Calculated properties

We ran RPA@r²SCAN on Ca4H6BrCl (space group C2/m) and found that its formation energy is -1.1 eV per atom.
When Ti3S2Se4 (space group P3m1) (-0.5% equibiaxial strain in (0001)) is calculated with optB88-vdW, the density of states within about 0.2 eV of the Fermi level is 0.265 states/eV per atom, the energy relative to the unstrained cell is 0.482 meV/atom and the mean in-plane stress, positive in tension is -0.700 GPa.
When AlGa2B2N5 (space group Imm2) (under an applied pressure of 6 GPa) is calculated with r²SCAN+rVV10, the longest distance from Al to its first shell of neighbours is 1.863 Å and the change in volume is -2.238 %.
We ran r²SCAN0 on MgBa2S2Cl2 (space group I4/mmm) and found that its computed band gap is 4.5 eV.